Computed values

We ran PBEsol on tetragonal AlTlRh$_{4}$Sc$_{2}$ (P4/mmm, tetragonal) and found that its elastic constant C33 is 237.5 GPa, its elastic constant C44 is 93.67 GPa, its Poisson's ratio (Hill average) is 0.302, its longitudinal speed of sound in a polycrystal is 5.321 km/s, its transverse speed of sound in a polycrystal is 2.835 km/s and its elastic Debye temperature is 378.1 K.